Computed values

Crystal  Space group  Theory  Atomic volume [Å³ per atom]
MnCo2Ir  P4/nmm  r2SCAN meta-GGA  12
MnFeSe2I  Pmmm  r2SCAN+rVV10  28